First-principles data

compound & case & method & remark & QCC C_Q for Zn-67 [MHz] \\
\hline
a-InGaZnO$_4$ (cooling rate 270 K/ps) & Zn atom (bonded to 4 O; 3.24 Å from the defect) at interstitial H (charge -1; as a hydroxyl; nearest metals Zn at 2.4 Å, Zn at 2.5 Å, Ga at 2.5 Å, Zn at 2.9 Å and Zn at 3.1 Å) & HSE06 on r²SCAN geometries & such values missed their lab check; a learned potential made the glass; metals trap two of the electrons, and in HSE06 such forms are almost never as stable as charge +1 & 18.2 \\